Computed values

At the RPBE ΔSCF on r2SCAN+rVV10 geometries level, a surface Ta atom (bonded to 10 Ta, and to Cl and Hf of the adsorbate; level with the adsorbate-free surface's top heavy atom; one of 2 alike) beside the adsorbed product of the step HfCl4 → HfCl3* + Cl* on bare Ta(110) (coverage 0.81 per nm²) (remark: its lab check passed, but had no case like this; the product may have lower forms) shows a core-level Ta 4f7/2 binding energy (from the Fermi level, calibrated to one measured line) of 21.74 eV and a core-level Ta 4f7/2 binding-energy shift (relative to the substrate's own line) of 0.18 eV.